Calculated properties

crystal, space group, case, functional, work function [eV]
Ge2 Hf1 Si2 Ti1, "F222, No. 22", "(110) facet, t_film = 6.5 Å", DFT-PBE, 4.59